compound, symmetry, case, method, remark, result
SnCO4, I-4, "(001) biaxial strain, ε = -1.2%", DFT (PBE), -, unit-cell parameter a 4.784 Å; c-axis lattice parameter 6.849 Å; crystal density 4.126 g/cm3; average nearest-neighbor distance 1.503 Å; shortest Sn–neighbor distance in the first coordination shell 1.998 Å; first-shell Sn bond distance (max.) 1.998 Å
CrNbS4, P-6m2, "(0001) biaxial strain, ε = -1.2%", rVV10, doubtful, unit-cell parameter a 3.202 Å; c-axis lattice parameter 12.19 Å; crystal density 4.189 g/cm3; average nearest-neighbor distance 2.407 Å; shortest S–neighbor distance in the first coordination shell 2.347 Å; first-shell S bond distance (max.) 2.468 Å